According to RPBE, the (110) surface of Ni2ZnGa (Fm-3m) (slab: large) has a ΔE_H (RPBE) of -0.31 eV, a RPBE E_ad(CH₃) of 1.20 eV and a ΔE_H* − ΔE_CH₃* from RPBE of -1.52 eV. At the HSE06 level, Cu3 Hg1 I3 Te1 (No. 160) shows a calculated direct gap E_g^dir of 1.16 eV and a calculated band gap with SOC of 0.92 eV. At the r²SCAN level, H1 Li1 Nb2 O4 (No. 166) shows a crystallographic density D_x of 5.69 g/cm^3, a formation energy ΔE_cp relative to the most competing phases of 25 meV atom⁻¹ and an energy of cohesion of 5.84 eV per atom. At the r²SCAN level, Cu1 Ga1 Mg2 Se4 (No. 121) shows a G of 22 GPa and a Young modulus of 59 GPa. At the r2SCAN+U+rVV10 level, Mn2 O5 Te1 (No. 2) shows a crystallographic density D_x of 5.04 g/cm^3 and a formation energy ΔE_cp relative to the most competing phases of 53 meV atom⁻¹. According to HSE06, the point defect V_O⁰ in indium arsenate (No. 82) has a change in net magnetic moment per vacancy of 0.00 μ_B. According to r²SCAN, the (100) surface of LiAlHf2N4 (Pc) (remark: may be polar) has a surface formation energy of 1.65 J/m2. At the PBEsol level, Na1 Ni1 O9 V3 (No. 40) shows an atomic volume of 15.2 A^3/atom. At the HSE06 level, F7 Tl2 V1 (No. 227) shows a calculated bandgap energy of 2.10 eV. At the r²SCAN level, Hf3 N1 Zn2 (No. 227) (remark: the magnetic order is undecided) shows a maximum local magnetic moment of 0.08 μ_B, a saturation magnetization of 0.08 T and a spin polarization ratio at the Fermi energy (absolute value) of 18 %. According to r2SCAN+rVV10, O5 Pb2 Te1 (No. 15) has a calculated bandgap energy of 2.66 eV. At the an estimate of Ce³⁺'s light (r2SCAN+U ΔSCF and a learned potential's force constants, scaled to measurement) level, Al1 Br6 La1 (No. 15) shows an estimated Ce³⁺ 5d→4f emission energy of 3.38 eV. According to r²SCAN, silver antimonate(311) surface (No. 216) (remark: may be polar) has a surface formation energy of 1.32 J/m2. At the r²SCAN level, W2NiPt3 (Pmmm) shows a crystallographic density D_x of 19.34 g/cm^3, a formation energy ΔE_cp relative to the most competing phases of 18 meV atom⁻¹, an energy of cohesion of 6.54 eV per atom and a N(E_F) of 0.54 per eV per atom. At the r²SCAN level, Gd8 O24 V7 (No. 2) shows a bulk modulus K of 171 GPa. According to r²SCAN, Ag2Ru2O7 (C2/c) has a crystallographic density D_x of 6.97 g/cm^3, an energy of cohesion of 4.22 eV per atom and a N(E_F) of 0.39 per eV per atom. According to r2SCAN+rVV10, Cs1 N10 Sr5 (No. 123) has an atomic volume of 17.7 A^3/atom. At the r2SCAN+rVV10 level, Mg8SbTe6I (Pmn21) shows a bulk modulus K of 35 GPa. According to r2SCAN, against HSE06's band edges, the point defect Auᵢ in ilmenite magnesium titanate has an ionization energy of the deepest defect level, measured from the nearer band edge of 2.59 eV. At the r2SCAN+D4 level, palladium ditelluride (No. 164) shows an E_exfol of 35.0 meV/Å² and a non-dispersion part of the exfoliation energy of 18.6 meV/Å². At the r²SCAN level, N5 Ti4 Zr1 (No. 166) shows a calculated bandgap energy of 0.00 eV. At the r2SCAN+rVV10 level, Hf2 Se3 Te1 (No. 12) shows a bulk modulus K of 32 GPa. At the r2SCAN with spin-orbit coupling level, Cd1 Mg2 Sb2 (No. 73) (temperature: 300, doping: 20) shows an n-type conductivity mass at 300 K and a doping level of 10²⁰ cm⁻³ of 0.31 m₀, a (S²σ)_max for electron doping (CRTA, τ = 10 fs, T = 300 K) of 1.6 μW/(cm K²), a maximum n-type power factor along the best axis at 300 K (τ = 10 fs) of 1.9 μW/(cm K²), a conductivity effective mass at a hole concentration of 10²⁰ cm⁻³ and 300 K of 0.57 m₀, a peak thermoelectric power factor (PF) for holes at 300 K with a constant relaxation time of 10 fs of 6.0 μW/(cm K²) and a p-type PF_max (best axis, 300 K, τ = 10 fs) of 6.3 μW/(cm K²). According to r2SCAN+rVV10, MgNiGa2 (Cmcm) has a bulk modulus K of 99 GPa. According to r²SCAN, the point defect V_O⁰ in silica (No. 180) (oxygen chemical potential at its upper limit) has an energy of formation of 5.81 eV. At the r²SCAN level, K2 O7 Ti3 (No. 11) shows a crystallographic density D_x of 3.46 g/cm^3, a formation energy ΔE_cp relative to the most competing phases of -3 meV atom⁻¹ and an energy of cohesion of 6.01 eV per atom. According to r²SCAN, the (111) surface of Li5Ag4CuSc6In4O20 (C2/m) (remark: may be polar) has a surface formation energy of 1.17 J/m2. According to r²SCAN, K1 Rh1 Sb1 (No. 129) (remark: the magnetic order is undecided) has a maximum local magnetic moment of 0.02 μ_B, a saturation magnetization of 0.02 T and a spin polarization ratio at the Fermi energy (absolute value) of 25 %. At the r²SCAN level, Cu16Be16H (I4/mmm) (no spin) shows a calculated bandgap energy of 0.00 eV. According to r2SCAN+rVV10, Bi8 Se1 (No. 164) has a heat of formation of 0.01 eV per atom. At the r2SCAN+rVV10 level, KLiSc2Te4 (R-3m) shows a heat of formation of -1.43 eV per atom. At the PBEsol level, Co1 Ta1 Ti1(116) surface (No. 107) shows a surface formation energy of 2.66 J/m2.